Calculated properties

Crystal & Symmetry & System & Method & Cauchy stress at 15% tensile strain [GPa] & Cauchy stress at 17.5% tensile strain [GPa] & Cauchy stress at 20% tensile strain [GPa] \\
\hline
TiN (titanium nitride) & Fm-3m & ordered substitutional alloy with Si occupying 1/8 of the N sites, neutral Ti8N7Si cell of symmetry Fm-3m, in tension along [100], other stresses relaxed & RPBE & 24.5 & 24.1 & 22.4 \\